Simulation summary

| Formula | System | Method | Remark | Nuclear quadrupole coupling constant C_Q of ⁷¹Ga [MHz] |
|---|---|---|---|---|
| InGaZnO4 quenched into the amorphous state at 3 K ps⁻¹ | Ga atom (bonded to 5 O; 3.71 Å from the defect) at an O vacancy (charge +2; the missing O was bonded to 2 Ga and 1 Zn; nearest metals Ga at 1.9 Å, Ga at 2.0 Å, Zn at 2.7 Å, Zn at 2.8 Å and Zn at 3.2 Å) | HSE06 on r2SCAN geometries | such values missed their lab check; a learned potential made the glass; the sign means little, as η is near 1 | 16.1 |